Task: estimate the optB88-vdW//rev-vdW-DF2 result for the reaction HCOOH* → HCO* + OH* on Mo(110) precovered with 5.3 I per nm² (1.12 nm² cell) (remark: the same calculation in rev-vdW-DF2 missed its lab check on clean surfaces' barriers; the layer rearranges into a higher form than its reference, and a lower one may exist; any barrier to entering the layer is left out).
Answer: E_TS relative to the gas-phase reactant -0.56 eV

Task: estimate the rev-vdW-DF2 result for the reaction Ir(CH2CHCHCH2)(Cp)* → Ir(CH2CHCHCH2)* + (Cp)* on Ir(111) precovered with 5.6 CO per nm² (in-plane cell area 1.61 nm²) (remark: this method missed its lab check on clean surfaces' barriers; any barrier to entering the layer is left out; the saddle is mainly another motion than the bond's breaking).
Answer: E_TS relative to the gas-phase reactant -0.11 eV

Task: estimate the optB88-vdW//rev-vdW-DF2 result for the reaction Ru(acac)3* → Ru(acac)2* + acac* on Ru(0001) precovered with 5.7 CO per nm² (1.59 nm² cell, acac: acetylacetonate) (remark: the same calculation in rev-vdW-DF2 missed its lab check on clean surfaces' barriers; the path may rise further; any barrier to entering the layer is left out; only an estimate, as no saddle converged).
Answer: E_TS relative to the gas-phase reactant -2.03 eV